{"formula": "(110) tetragonal MgSc₅Ir₄ surface", "sg": "P4/mmm, tetragonal", "case": "d_slab = 4.4 Å", "xc": "HSE06", "theoretical band gap [eV]": 0.0}
{"formula": "Ba2CaReO6", "sg": "I4/m", "case": "(100) surface, 11.8 Å film", "xc": "HSE06", "theoretical band gap [eV]": 0.0}
{"formula": "orthorhombic Sr₂Bi₂Cu₂S₄TeSe", "sg": "Amm2, orthorhombic", "xc": "r²SCAN-L", "theoretical band gap [eV]": 0.9}
{"formula": "SrY2Ni4Ga2", "sg": "C2/m", "case": "(010) surface, 8.1 Å film", "xc": "PBEsol", "theoretical band gap [eV]": 0.0}
{"formula": "tetragonal RuPtCuAl₆", "sg": "P4mm, tetragonal", "xc": "PBEsol+DMFT", "theoretical band gap [eV]": 0.0}
{"formula": "BaPtGa", "sg": "P4/nmm", "case": "(100) surface, 4.6 Å film", "xc": "HSE12s", "theoretical band gap [eV]": 0.0}
{"formula": "(100) tetragonal MoAlSb surface", "sg": "I4mm, tetragonal", "case": "d_slab = 8.6 Å", "xc": "HSEsol", "theoretical band gap [eV]": 0.0}
{"formula": "(101) tetragonal Y₅Ru₄Ga surface", "sg": "P4/mmm, tetragonal", "case": "d_slab = 13.3 Å", "xc": "LDA", "theoretical band gap [eV]": 0.0}
{"formula": "Co3GaAl2Zn", "sg": "C2/m", "xc": "PBEsol", "theoretical band gap [eV]": 0.0}
{"formula": "orthorhombic Ag₂GeTe₃", "sg": "Cmc2₁, orthorhombic", "xc": "r2SCAN", "theoretical band gap [eV]": 0.3, "lab value": "Ag2GeTe3 (phase not stated): band gap 0.25 eV (thermal gap, transport)"}
{"formula": "(010) monoclinic BaAuBiSe₃ surface", "sg": "P2₁/m, monoclinic", "case": "d_slab = 6.4 Å", "xc": "r2SCAN", "remark": "doubtful: the cells may differ in a second way, such as a distortion that only some of them made, so their differences needn't come from the stated change", "theoretical band gap [eV]": 1.0}
{"formula": "ZrTiSn", "case": "(001)-oriented slab, thickness: approx. 8 Å, indexing: ordered cell, substitution: Si for outermost Sn", "xc": "HSE06", "theoretical band gap [eV]": 0.0}
{"formula": "hexagonal ordered In₀.₅Ga₀.₅S", "sg": "P6₃mc, hexagonal", "case": "freestanding sheet, 3-layer stack", "xc": "HSE06@PBE", "theoretical band gap [eV]": 1.9}
{"formula": "rhombohedral Zn₂Al₃GaSe₈", "sg": "R3̄m, rhombohedral", "xc": "HSE06", "theoretical band gap [eV]": 1.6}
{"formula": "(100) tetragonal CdO surface", "sg": "I4/m, tetragonal", "case": "d_slab = 9.0 Å", "xc": "HISS", "theoretical band gap [eV]": 2.1, "lab value": "bulk CdO (phase not stated): band gap 0.84 eV (indirect)"}
{"formula": "Pb4SnSe2Te3", "sg": "Imm2", "xc": "r2SCAN", "theoretical band gap [eV]": 0.6}
{"formula": "(100) orthorhombic PtAu surface", "sg": "Cmmm, orthorhombic", "case": "d_slab = 9.7 Å", "xc": "EV93", "theoretical band gap [eV]": 0.0, "lab value": "bulk Au0.5Pt0.5 (alloy): band gap 0 eV (metallic, no gap)"}
{"formula": "L21 MnFe₂Ge", "xc": "PBEsol", "theoretical band gap [eV]": 0.0}
{"formula": "monoclinic TaMo₃ReS₁₀", "sg": "Cm, monoclinic", "case": "freestanding sheet, 2-layer stack", "xc": "rVV10", "theoretical band gap [eV]": 0.3}
{"formula": "Rh₂Ge", "case": "(100)-oriented slab, ~11 Å thick, outermost Rh replaced by Co", "xc": "HSEsol", "theoretical band gap [eV]": 0.0}
{"formula": "(101̄0) rhombohedral ordered W₀.₆₂₅Mo₀.₃₇₅ surface", "sg": "R32, rhombohedral", "case": "d_slab = 6.1 Å", "xc": "HISS", "theoretical band gap [eV]": 0.0}
{"formula": "rhombohedral Cr₃W₃Pt₂", "sg": "R32, rhombohedral", "xc": "PBEsol", "theoretical band gap [eV]": 0.0}
{"formula": "Pd3Te2", "sg": "R32", "case": "(0001) surface, 5.3 Å film", "xc": "HSE06", "theoretical band gap [eV]": 0.0}
{"formula": "Bi2S3", "sg": "R-3c", "case": "(0001) surface, 6.2 Å film", "xc": "HSE06", "theoretical band gap [eV]": 1.7, "lab value": "bulk Bi2S3 (Pnma): band gap 1.3 eV (298 K)"}